Computed values

- As2 Ba1 O8 Sr2 (space group R-3m), hole carriers: HSE06 + spin-orbit coupling (remark: The holes are so heavy that they may hop rather than move in bands, which the calculation assumes) thermopower S with 1e+18 carriers/cm³ at 600 K 853 μV/K, thermopower S with 1e+19 carriers/cm³ at 600 K 655 μV/K, thermopower S with 1e+20 carriers/cm³ at 600 K 457 μV/K, thermopower S with 1e+21 carriers/cm³ at 600 K 261 μV/K
- Ag1 Ca1 F1 Se1 (space group P4/nmm), hole carriers: r²SCAN + spin-orbit coupling thermopower S with 1e+18 carriers/cm³ at 600 K 697 μV/K, thermopower S with 1e+19 carriers/cm³ at 600 K 500 μV/K, thermopower S with 1e+20 carriers/cm³ at 600 K 307 μV/K, thermopower S with 1e+21 carriers/cm³ at 600 K 137 μV/K
- dysprosium oxysulfate (Dy2O2(SO4)) (space group C2/c), electron carriers: r²SCAN + spin-orbit coupling thermopower S with 1e+18 carriers/cm³ at 600 K -614 μV/K, thermopower S with 1e+19 carriers/cm³ at 600 K -416 μV/K, thermopower S with 1e+20 carriers/cm³ at 600 K -226 μV/K, thermopower S with 1e+21 carriers/cm³ at 600 K -66 μV/K
- cotunnite-type CaH2 (space group Pnma), holes: HSE06 + spin-orbit coupling thermopower S with 1e+18 carriers/cm³ at 600 K 719 μV/K, thermopower S with 1e+19 carriers/cm³ at 600 K 521 μV/K, thermopower S with 1e+20 carriers/cm³ at 600 K 325 μV/K, thermopower S with 1e+21 carriers/cm³ at 600 K 143 μV/K
- F8 O2 Sr1 V2 (space group C2/m), hole carriers: r²SCAN + spin-orbit coupling (remark: The holes are so heavy that they may hop rather than move in bands, which the calculation assumes) thermopower S with 1e+18 carriers/cm³ at 600 K 864 μV/K, thermopower S with 1e+19 carriers/cm³ at 600 K 666 μV/K, thermopower S with 1e+20 carriers/cm³ at 600 K 467 μV/K, thermopower S with 1e+21 carriers/cm³ at 600 K 268 μV/K
- potassium monophosphide (KP) (space group P212121), hole carriers: HSE06 + spin-orbit coupling thermopower S with 1e+18 carriers/cm³ at 600 K 670 μV/K, thermopower S with 1e+19 carriers/cm³ at 600 K 472 μV/K, thermopower S with 1e+20 carriers/cm³ at 600 K 279 μV/K, thermopower S with 1e+21 carriers/cm³ at 600 K 127 μV/K
- Al2 Ga1 In1 O6 (space group C2/c), electron carriers: r²SCAN + spin-orbit coupling thermopower S with 1e+18 carriers/cm³ at 600 K -450 μV/K, thermopower S with 1e+19 carriers/cm³ at 600 K -256 μV/K, thermopower S with 1e+20 carriers/cm³ at 600 K -96 μV/K
- Ag2 Ge1 Hg1 S3 Te1 (space group Cm), electron carriers: r²SCAN + spin-orbit coupling (remark: The undoped crystal's own electrons and holes change the coefficient by 10 μV/K or more up to 10¹⁸ per cm³ at 600 K and up to 10¹⁹ at 900 K, and the second set's often at heavier doping and lower temperature too. Those values hang on the gap, and on giving electrons and holes the same relaxation time. r2SCAN usually makes a gap too narrow. HSE06 gives these bands a gap of 0.80 eV) thermopower S with 1e+18 carriers/cm³ at 600 K -167 μV/K, thermopower S with 1e+19 carriers/cm³ at 600 K -146 μV/K, thermopower S with 1e+20 carriers/cm³ at 600 K -62 μV/K
- yttrium fluoroselenide (YSeF) (space group P21/m), electron carriers: r²SCAN + spin-orbit coupling thermopower S with 1e+18 carriers/cm³ at 600 K -676 μV/K, thermopower S with 1e+19 carriers/cm³ at 600 K -478 μV/K, thermopower S with 1e+20 carriers/cm³ at 600 K -281 μV/K, thermopower S with 1e+21 carriers/cm³ at 600 K -95 μV/K
- Zn3InGaO6 (space group R3m), holes: HSE06 + spin-orbit coupling thermopower S with 1e+18 carriers/cm³ at 600 K 699 μV/K, thermopower S with 1e+19 carriers/cm³ at 600 K 501 μV/K, thermopower S with 1e+20 carriers/cm³ at 600 K 303 μV/K, thermopower S with 1e+21 carriers/cm³ at 600 K 112 μV/K
- Ga2 N4 Sr3 (space group C2/c), hole carriers: r²SCAN + spin-orbit coupling thermopower S with 1e+18 carriers/cm³ at 600 K 647 μV/K, thermopower S with 1e+19 carriers/cm³ at 600 K 449 μV/K, thermopower S with 1e+20 carriers/cm³ at 600 K 258 μV/K, thermopower S with 1e+21 carriers/cm³ at 600 K 107 μV/K
- F6 O4 Pb1 Zr3 (space group Fm-3m), electron carriers: HSE06 + spin-orbit coupling thermopower S with 1e+18 carriers/cm³ at 600 K -712 μV/K, thermopower S with 1e+19 carriers/cm³ at 600 K -514 μV/K, thermopower S with 1e+20 carriers/cm³ at 600 K -316 μV/K, thermopower S with 1e+21 carriers/cm³ at 600 K -118 μV/K
- As1 Mg1 P1 Sn1 (space group I212121), hole carriers: r²SCAN + spin-orbit coupling thermopower S with 1e+18 carriers/cm³ at 600 K 634 μV/K, thermopower S with 1e+19 carriers/cm³ at 600 K 438 μV/K, thermopower S with 1e+20 carriers/cm³ at 600 K 252 μV/K, thermopower S with 1e+21 carriers/cm³ at 600 K 109 μV/K
- Sc3SnB (space group Pm-3m), holes: r²SCAN + spin-orbit coupling (remark: The undoped crystal's own electrons and holes change the coefficient by 10 μV/K or more up to 10²¹ per cm³ at 300 K, up to 10²¹ at 600 K and up to 10²¹ at 900 K, and the second set's often at heavier doping and lower temperature too. Those values hang on the overlap, and on giving electrons and holes the same relaxation time. r2SCAN can close a real gap. HSE06 gives these bands no gap) thermopower S with 1e+18 carriers/cm³ at 600 K 37 μV/K, thermopower S with 1e+19 carriers/cm³ at 600 K 37 μV/K, thermopower S with 1e+20 carriers/cm³ at 600 K 39 μV/K, thermopower S with 1e+21 carriers/cm³ at 600 K 47 μV/K
- Ba4OBr6 (space group P63mc), electrons: r²SCAN + spin-orbit coupling thermopower S with 1e+18 carriers/cm³ at 600 K -704 μV/K, thermopower S with 1e+19 carriers/cm³ at 600 K -506 μV/K, thermopower S with 1e+20 carriers/cm³ at 600 K -311 μV/K, thermopower S with 1e+21 carriers/cm³ at 600 K -126 μV/K
- Mg1 O16 W4 Zn3 (space group P2), electron carriers: r²SCAN + spin-orbit coupling thermopower S with 1e+18 carriers/cm³ at 600 K -680 μV/K, thermopower S with 1e+19 carriers/cm³ at 600 K -483 μV/K, thermopower S with 1e+20 carriers/cm³ at 600 K -289 μV/K, thermopower S with 1e+21 carriers/cm³ at 600 K -123 μV/K
- Bi1 La3 O3 (space group C2/m), hole carriers: r²SCAN + spin-orbit coupling (remark: The undoped crystal's own electrons and holes change the coefficient by 10 μV/K or more up to 10¹⁸ per cm³ at 600 K and up to 10¹⁹ at 900 K, and the second set's often at heavier doping and lower temperature too. Those values hang on the gap, and on giving electrons and holes the same relaxation time. r2SCAN usually makes a gap too narrow. HSE06 gives these bands a gap of 0.89 eV) thermopower S with 1e+18 carriers/cm³ at 600 K 588 μV/K, thermopower S with 1e+19 carriers/cm³ at 600 K 416 μV/K, thermopower S with 1e+20 carriers/cm³ at 600 K 230 μV/K, thermopower S with 1e+21 carriers/cm³ at 600 K 65 μV/K
- lanthanum pentaphosphide (LaP5) (space group P21/m), hole carriers: r²SCAN + spin-orbit coupling (remark: The undoped crystal's own electrons and holes change the coefficient by 10 μV/K or more up to 10¹⁸ per cm³ at 300 K, up to 10¹⁹ at 600 K and up to 10²⁰ at 900 K, and the second set's often at heavier doping and lower temperature too. Those values, of which some even have their sign reversed, hang on the gap, and on giving electrons and holes the same relaxation time. r2SCAN usually makes a gap too narrow. HSE06 gives these bands a gap of 0.61 eV) thermopower S with 1e+18 carriers/cm³ at 600 K -5 μV/K, thermopower S with 1e+19 carriers/cm³ at 600 K 234 μV/K, thermopower S with 1e+20 carriers/cm³ at 600 K 220 μV/K, thermopower S with 1e+21 carriers/cm³ at 600 K 70 μV/K
- Nb1 O5 V1 (space group P4/nmm), hole carriers: HSE06 + spin-orbit coupling thermopower S with 1e+18 carriers/cm³ at 600 K 805 μV/K, thermopower S with 1e+19 carriers/cm³ at 600 K 607 μV/K, thermopower S with 1e+20 carriers/cm³ at 600 K 409 μV/K, thermopower S with 1e+21 carriers/cm³ at 600 K 215 μV/K
- C1 Er2 N2 O2 (space group P-3m1), hole carriers: HSE thermopower S with 1e+18 carriers/cm³ at 600 K 782 μV/K, thermopower S with 1e+19 carriers/cm³ at 600 K 583 μV/K, thermopower S with 1e+20 carriers/cm³ at 600 K 385 μV/K, thermopower S with 1e+21 carriers/cm³ at 600 K 189 μV/K
- Ag1 Ba1 Sb1 (space group P63/mmc), hole carriers: r²SCAN + spin-orbit coupling (remark: The undoped crystal's own electrons and holes change the coefficient by 10 μV/K or more up to 10¹⁸ per cm³ at 300 K, up to 10¹⁹ at 600 K and up to 10¹⁹ at 900 K, and the second set's often at heavier doping and lower temperature too. Those values hang on the gap, and on giving electrons and holes the same relaxation time. r2SCAN usually makes a gap too narrow. HSE06 gives these bands a gap of 0.33 eV) thermopower S with 1e+18 carriers/cm³ at 600 K 37 μV/K, thermopower S with 1e+19 carriers/cm³ at 600 K 123 μV/K, thermopower S with 1e+20 carriers/cm³ at 600 K 83 μV/K
- CsClO3 (space group R3m), holes: r²SCAN + spin-orbit coupling thermopower S with 1e+18 carriers/cm³ at 600 K 764 μV/K, thermopower S with 1e+19 carriers/cm³ at 600 K 566 μV/K, thermopower S with 1e+20 carriers/cm³ at 600 K 368 μV/K, thermopower S with 1e+21 carriers/cm³ at 600 K 178 μV/K
- Ag1 Cu1 Hg1 S4 Si1 (space group I-4), electron carriers: r²SCAN + spin-orbit coupling (remark: The undoped crystal's own electrons and holes change the coefficient by 10 μV/K or more up to 10¹⁸ per cm³ at 900 K, and the second set's often at heavier doping and lower temperature too. Those values hang on the gap, and on giving electrons and holes the same relaxation time. r2SCAN usually makes a gap too narrow. HSE06 gives these bands a gap of 1.45 eV) thermopower S with 1e+18 carriers/cm³ at 600 K -372 μV/K, thermopower S with 1e+19 carriers/cm³ at 600 K -194 μV/K, thermopower S with 1e+20 carriers/cm³ at 600 K -92 μV/K
- silicon monotelluride (SiTe) (space group Cm), hole carriers: r²SCAN + spin-orbit coupling (remark: The undoped crystal's own electrons and holes change the coefficient by 10 μV/K or more up to 10¹⁸ per cm³ at 600 K and up to 10¹⁹ at 900 K, and the second set's often at heavier doping and lower temperature too. Those values, of which some even have their sign reversed, hang on the gap, and on giving electrons and holes the same relaxation time. r2SCAN usually makes a gap too narrow. HSE06 gives these bands a gap of 0.92 eV) thermopower S with 1e+18 carriers/cm³ at 600 K 508 μV/K, thermopower S with 1e+19 carriers/cm³ at 600 K 435 μV/K, thermopower S with 1e+20 carriers/cm³ at 600 K 243 μV/K, thermopower S with 1e+21 carriers/cm³ at 600 K 88 μV/K
- barium antimonate (BaSb2O6) (space group P-31m), hole carriers: r²SCAN + spin-orbit coupling thermopower S with 1e+18 carriers/cm³ at 600 K 858 μV/K, thermopower S with 1e+19 carriers/cm³ at 600 K 660 μV/K, thermopower S with 1e+20 carriers/cm³ at 600 K 462 μV/K, thermopower S with 1e+21 carriers/cm³ at 600 K 263 μV/K
- Ca1 Cu1 Te3 Y1 (space group P21/m), hole carriers: HSE06 + spin-orbit coupling thermopower S with 1e+18 carriers/cm³ at 600 K 566 μV/K, thermopower S with 1e+19 carriers/cm³ at 600 K 371 μV/K, thermopower S with 1e+20 carriers/cm³ at 600 K 192 μV/K, thermopower S with 1e+21 carriers/cm³ at 600 K 50 μV/K
- Lu2 O7 Zr2 (space group C2/m), hole carriers: r²SCAN + spin-orbit coupling thermopower S with 1e+18 carriers/cm³ at 600 K 794 μV/K, thermopower S with 1e+19 carriers/cm³ at 600 K 596 μV/K, thermopower S with 1e+20 carriers/cm³ at 600 K 398 μV/K, thermopower S with 1e+21 carriers/cm³ at 600 K 207 μV/K
- As2 O6 Tl1 (space group P-31m), electron carriers: r²SCAN + spin-orbit coupling thermopower S with 1e+18 carriers/cm³ at 600 K -425 μV/K, thermopower S with 1e+19 carriers/cm³ at 600 K -233 μV/K, thermopower S with 1e+20 carriers/cm³ at 600 K -83 μV/K
- Ca2 O6 Rh1 Ta1 (space group P21/c), electron carriers: r²SCAN + spin-orbit coupling thermopower S with 1e+18 carriers/cm³ at 600 K -707 μV/K, thermopower S with 1e+19 carriers/cm³ at 600 K -509 μV/K, thermopower S with 1e+20 carriers/cm³ at 600 K -313 μV/K, thermopower S with 1e+21 carriers/cm³ at 600 K -127 μV/K
- Ba2 C3 F1 La1 O9 (space group P21/m), hole carriers: r²SCAN + spin-orbit coupling thermopower S with 1e+18 carriers/cm³ at 600 K 670 μV/K, thermopower S with 1e+19 carriers/cm³ at 600 K 471 μV/K, thermopower S with 1e+20 carriers/cm³ at 600 K 273 μV/K, thermopower S with 1e+21 carriers/cm³ at 600 K 89 μV/K
- Cu3 S1 Se2 Ta1 Te1 (space group Cm), hole carriers: r²SCAN + spin-orbit coupling thermopower S with 1e+18 carriers/cm³ at 600 K 564 μV/K, thermopower S with 1e+19 carriers/cm³ at 600 K 370 μV/K, thermopower S with 1e+20 carriers/cm³ at 600 K 204 μV/K, thermopower S with 1e+21 carriers/cm³ at 600 K 104 μV/K
- CuSnAsS4 (space group Imma), electrons: HSE06 + spin-orbit coupling thermopower S with 1e+18 carriers/cm³ at 600 K -476 μV/K, thermopower S with 1e+19 carriers/cm³ at 600 K -299 μV/K, thermopower S with 1e+20 carriers/cm³ at 600 K -149 μV/K